Crystal; Space group; Case; Method; Remark; Result
TiZrPb2O6; R3m, rhombohedral; P(Ti), chemical potentials referenced to the elemental phases; rev-vdW-DF2 with HSE06 band edges; not checked against measurements; "energy of defect formation with the Fermi level at the gap centre 4.58 eV; stable charge state q at midgap E_F 1 e"
non-crystalline Ga-Zn oxide of metal composition Ga:Zn = 1:2; -; "Ga atom (bonded to 4 O; 3.78 Å from the defect) at an O vacancy holding two H (charge +2; as one H on metal and a hydroxyl; the missing O was bonded to 2 Ga and 1 Zn; nearest metals Ga at 1.8 Å, Ga at 1.9 Å, Zn at 2.3 Å, Zn at 2.7 Å and Zn at 3.6 Å)"; r²SCAN; "not checked against measurements; a learned potential made the glass; without the cell's charged background, about 0.2 eV higher per unit of positive charge; with the core hole its sign may differ"; "Ga 1s XPS binding energy shift (initial-state approximation) referenced to the mean of all Ga sites in the defect-free film 0.55 eV; defect-induced initial-state shift in the Ga 1s binding energy of the same atom 0.20 eV"
low-density amorphous structure of InGaZnO4 at 5.24 grams per cubic centimetre; -; O atom (bonded to 1 In, 1 Ga and 1 Zn at 1.79 to 2.15 Å), quenched, defect-free, sample ID 6; HSE06 on r2SCAN geometries; "such values missed their lab check; a learned potential made the glass"; electric quadrupole coupling constant C_Q of the O-17 nucleus 4.14 MHz
amorphous SiO2 with 4.1 OH per nm²; -; "reaction O-H* + O-Zr(NEtMe)3* → (O)2Zr(NEtMe)2* + HNEtMe (later ligand exchange; following O-H* + Zr(NEtMe)4 → O-Zr(NEtMe)3* + HNEtMe; the grafted Zr is bonded to one O of the surface), 1.45 nm² cell"; transition-state theory on HSE06-D3(BJ)//r2SCAN+rVV10; "r2SCAN+rVV10 missed its lab check on barriers; may be largely strain; one patch of a glass that a learned potential made"; "log10 k (k in s⁻¹) at 100 °C 11.3; log10 k (k in s⁻¹) at 200 °C 11.7; log10 k (k in s⁻¹) at 300 °C 11.9; log10 k (k in s⁻¹) at 400 °C 12.1"
KNbO3 crystallized in a perovskite lattice; -; (001) film at +3% biaxial strain, space group Amm2, pseudocubic axes a ≤ b, single domain at 0 K and fixed strain; DFT-LDA; "the same calculation in r2SCAN+rVV10 missed its lab check; the cell is polar, so this may be a frozen ferroelectric's response"; "secant permittivity along the film normal between ±1 MV/cm 49.8; out-of-plane polarization change ΔP_⊥ under an applied field of 1 MV/cm 4.32 μC/cm²; energy stored per unit volume at a through-thickness field of 1 MV/cm 2.16 J/cm³"
clean (0001) face of Al2O3 in the alpha phase; -; "surface O atom (bonded to 3 Al, and to Mo of the adsorbate; 0.1 Å below the adsorbate-free surface's top heavy atom; one of 2 alike) beside the adsorbed product of the step MoCl5 → MoCl4* + Cl*, adsorbate coverage of 0.73 per nm²"; PBEsol ΔSCF on r2SCAN+rVV10 geometries; "its lab check passed, but had no case like this; the product may have lower forms"; "BE(O 1s) relative to E_vac of the surface prior to adsorption (single-line experimental calibration) 536.11 eV; O 1s BE shift from the substrate signal 0.65 eV"
Ru Σ7 (0001) twist GB (hcp) with Co; -; Ru-site substitution at the site of greatest compression, GB area per solute 1.33 nm²; r²SCAN; this method missed its lab check; E_seg vs. substitutional solute in bulk Ru (E_seg < 0: segregation favored) -0.14 eV
the reaction CCHCH2CHCCHCH2CO* + O* → CCHCH2CHCCCH2CO* + OH* on Ir(111); -; -; r2SCAN+rVV10//rev-vdW-DF2; "the same calculation in rev-vdW-DF2 missed its lab check; the barrier may be too low, as DFT didn't follow the whole path"; E_TS − E_IS, with the reactants adsorbed separately as the initial state 1.51 eV
a free-standing (100) film of 6 cation layers cut from polar orthorhombic (Pca21) ZrO2; -; polar axis c, with 2 HF taken up on each face per 26 Å² cell; HSE06 on r2SCAN+rVV10 geometries; "not checked against measurements; sensitive to the arrangement of H; the k-mesh can miss a band edge"; "energy from the valence band maximum to the vacuum level (average of both surfaces) 8.52 eV; χ (mean of both faces) 2.91 eV; calculated VBM–CBM gap (counting any surface states) 5.61 eV"
thermal ALD of RuAl on Al-terminated RuAl(100) from Ru(chd)(CO)3, then Al(N(CH3)2)3, then H2; -; doses: 10 Pa for 2 s then 100 Pa for 10 s then 100 Pa for 10 s, with 5 s purges, chd: 1,3-cyclohexadiene; a mean-field microkinetic model on r2SCAN+rVV10//rev-vdW-DF2 (worse than guessing on published processes); "this model missed its lab check; growth from the precursor alone may be false; the model has no sink for the precursor's carbon, so any that stays limits growth; no growth of RuAl, with solid Al2O3 favoured; that may be false, as this functional puts deposition too far uphill; the co-reactant alone keeps depositing its own metal; not yet steady"; "net Al growth per cycle at 300 °C 0.00 atoms/nm²; net Ru growth per cycle at 300 °C 0.00 atoms/nm²"
non-crystalline In-Zn oxide of metal composition In:Zn = 5:1; -; O atom (bonded to 4 In at 2.13 to 2.33 Å), quenched, defect-free, sample ID 1; r²SCAN; "such values missed their lab check; a learned potential made the glass"; "electric quadrupole coupling constant C_Q of the O-17 nucleus 2.95 MHz; asymmetry η_Q of the quadrupole coupling tensor 0.56"
WHOF3/W(110) adsorption system; -; -; RPBE//rev-vdW-DF2; "the same calculation in rev-vdW-DF2 missed its lab check; some starts fell apart, so it may be short-lived"; ΔE_form (ref. W(s), HF(g), H2O(g), H2(g)) -3.08 eV